Compound & System & Method & Remark & σ$_{11}$ for bulk material strained to match the film (axis 1 along the 2.98 Å in-plane cell edge, tension positive) [GPa] & in-plane stress perpendicular to the 2.98 Å cell edge in the bulk crystal at the same strain (tensile positive) [GPa] & Magnitude of the in-plane shear stress along the 2.98 Å cell edge in the bulk crystal at the same strain [GPa] & in-plane surface stress τ in the direction of the 2.98 Å cell vector (positive in tension) [N/m] & Surface stress perpendicular to the 2.98 Å cell edge (tensile positive) [N/m] & Shear surface stress abs(f$_{12}$) (axis 1 along the 2.98 Å lattice vector) [N/m] \\
\hline
freestanding 6-cation-layer (100) slab cleaved from bulk C2/m β-Ga$_{2}$O$_{3}$ & Miller indices referred to a 12.2 × 3.0 × 5.8 Å cell, under -2% biaxial strain, clean surfaces & r2SCAN+rVV10 & not checked against measurements & -6.04 & -4.68 & 0.00 & 3.04 & 0.94 & 0.00 \\